DFT results

rev-vdW-DF2 predicts that SiH₂I adsorbed on Cl-precovered (8.9 nm⁻²) Si-terminated Mo₃Si(110) (1.35 nm² surface supercell) (remark: the layer rearranges into a higher form than its reference, and a lower one may exist) has a shortest Si(adsorbate)–Si(surface) bond length of 2.30 Å, a shortest Si–Mo bond length between adsorbate and surface of 2.85 Å, a shortest H–Mo bond length between adsorbate and surface of 1.91 Å, a d_max(Si-H) within the adsorbate of 1.61 Å and a r(Si–I) within the adsorbate of 2.44 Å.
rev-vdW-DF2 gives SiH₃SiH₂SiH₂ adsorbed on Cl-precovered (9.1 nm⁻²) Si-terminated NbSi₂(10-12) (1.53 nm² surface supercell) (remark: the surface itself rearranges; the layer rearranges into a higher form than its reference, and a lower one may exist; the layer has a lower arrangement that the search missed; the search may have missed a lower arrangement of the layer; may include a further rebuilding of the surface) a shortest Si(adsorbate)–Si(surface) bond length of 2.38 Å, a d_max(Si-H) within the adsorbate of 1.50 Å and a maximum Si–Si bond distance in the adsorbate of 2.36 Å.